First-principles data

As in place of Ge or Si at the interface of PtSi(110) on Si0.5Ge0.5(111), 1.25×10¹⁴ per cm² by r2SCAN (remark: a nearly equal site gives another shift; the reference site may not be converged; a lone dopant may differ; an idealized interface; this method failed its lab check) → segregation energy (from the interior of Si0.5Ge0.5) -0.88 eV, segregation energy (from the interior of PtSi) -1.66 eV, partition energy (inside PtSi less inside Si0.5Ge0.5) 0.78 eV
Cu_i at the In0.25Ga0.75N/GaN(0001) heterointerface, 2D concentration of 2.85×10¹⁴ atoms per cm² by HSE06 → segregation energy (from the interior of GaN) -0.44 eV, segregation energy (from the interior of In0.25Ga0.75N) 0.05 eV, partition energy (inside In0.25Ga0.75N less inside GaN) -0.48 eV
Si0.5Ge0.5/Ge(001) heterojunction with an interfacial Ge or Si atom replaced by Sn, 2D concentration of 1.55×10¹⁴ atoms per cm² by HSE06 (remark: the alloy is an ordered stand-in) → segregation energy (from the interior of Ge) -0.02 eV, segregation energy (from the interior of Si0.5Ge0.5) -0.02 eV, partition energy (inside Si0.5Ge0.5 less inside Ge) 0.01 eV, shift of the band offsets (Si0.5Ge0.5 less Ge) 0.00 eV
lanthanum impurity on the Ti site at the C49 TiSi2(021)/Si(110) interface, 2D concentration of 1.19×10¹⁴ atoms per cm² by HSE06 (remark: the contact is strongly strained; an idealized interface; the same calculation in r2SCAN failed its lab check) → segregation energy (from the interior of C49-TiSi2) -3.26 eV
Te impurity on the As site at the Pt(001)/GaAs(001) interface, 2D concentration of 0.78×10¹⁴ atoms per cm² by r2SCAN (remark: the reference site may not be converged; an idealized interface; this method failed its lab check on Si and Ge) → segregation energy (from the interior of GaAs) -0.84 eV
TiSi(001)/Si(111) contact with Ga dopant atoms on interfacial Si sites, 2D concentration of 1.95×10¹⁴ atoms per cm² by r2SCAN (remark: the contact is strongly strained; an idealized interface; this method failed its lab check) → segregation energy (from the interior of Si) -0.86 eV, segregation energy (from the interior of TiSi) -0.52 eV, partition energy (inside TiSi less inside Si) -0.34 eV
WSi2(110)/Si(001), H interstitial at the interface, 2D concentration of 0.56×10¹⁴ atoms per cm² by r2SCAN (remark: an idealized interface; this method failed its lab check) → segregation energy (from the interior of Si) -1.89 eV, segregation energy (from the interior of WSi2) -1.62 eV, shift of the electron barrier (doped less clean) -0.01 eV
Zr dopant on the interfacial Ni site of the NiSi(010)/Si(001) contact, 2D concentration of 1.69×10¹⁴ atoms per cm² by r2SCAN (remark: another sort of site lies lower; a nearly equal site gives another shift; a lone dopant may differ; an idealized interface; this method failed its lab check) → segregation energy (from the interior of NiSi) -1.72 eV, shift of the electron barrier (doped less clean) 0.08 eV
C49-TiSi2(010)/Si0.5Ge0.5(001) contact with W replacing Ti at the interface, 2D concentration of 1.62×10¹⁴ atoms per cm² by HSE06 (remark: an idealized interface; the same calculation in r2SCAN failed its lab check) → segregation energy (from the interior of C49-TiSi2) -0.88 eV, shift of the electron barrier (doped less clean) -0.06 eV
GaAs/Ge(110) heterojunction with Br incorporated interstitially at the interface, 2D concentration of 1.46×10¹⁴ atoms per cm² by HSE06 (remark: another sort of site lies lower) → segregation energy (from the interior of Ge) -0.33 eV
C_(Ge,Si) at the PtSi(110)/Si0.5Ge0.5(111) interface, 2D concentration of 1.25×10¹⁴ atoms per cm² by HSE06 (remark: another sort of site lies lower; an idealized interface; the same calculation in r2SCAN failed its lab check) → segregation energy (from the interior of Si0.5Ge0.5) -1.38 eV, segregation energy (from the interior of PtSi) -4.15 eV, partition energy (inside PtSi less inside Si0.5Ge0.5) 2.77 eV
Si0.5Ge0.5/Ge(001) heterojunction with an interfacial Ge or Si atom replaced by Ga, 2D concentration of 1.55×10¹⁴ atoms per cm² by r2SCAN (remark: the alloy is an ordered stand-in) → segregation energy (from the interior of Ge) 0.03 eV, segregation energy (from the interior of Si0.5Ge0.5) -0.19 eV, partition energy (inside Si0.5Ge0.5 less inside Ge) 0.22 eV